DFT results

When ordered Sc2Hf0.5Zr0.5O5 [Amm2] is calculated with MACE-MPA-0+D3(BJ) (machine-learned potential), the heat of formation is -3.73 eV atom⁻¹.
When PbTiSr2O6 [Amm2] is calculated with HSEsol, the calculated minimum direct band gap is 2.806 eV.
When Ru2HfN3 [P-3m1] is calculated with SevenNet-0 (machine-learned potential) (remark: doubtful: it relaxed to a cell whose proportions differ from the given one's by over 8%), the c11 is 510.3 GPa, the c12 is 461.5 GPa, the c13 is 257.8 GPa, the c33 is 390.9 GPa and the c44 is -51.94 GPa.
In the lab, GeO2 (P3221) shows a band gap of 6.6 eV (hexagonal, quartz type). When alpha-quartz GeO2 [P3221] is calculated with PBEsol, the calculated minimum direct band gap is 3.428 eV.
When GaNi3 [Pm-3m] is calculated with MACE-MPA-0 (machine-learned potential) (remark: without LO-TO splitting), the highest optical phonon frequency at Γ is 252 cm^-1.
We ran GFN1-xTB (tight binding) on B2NAs [P-6m2] (remark: doubtful: it relaxed to a cell whose proportions differ from the given one's by over 8%) and found that its mean atomic volume is 12.3 Å³ per atom.
We ran PET-OMat-S (machine-learned potential) on Pd7Pt2Fe2Mn [Pmm2] (remark: without LO-TO splitting) and found that its highest optical phonon frequency at Γ is 207 cm^-1.
We ran LDA on SrH2 (strontium hydride) [Pnma] (on the lattice of BaH2) and found that its calculated minimum direct band gap is 3.469 eV.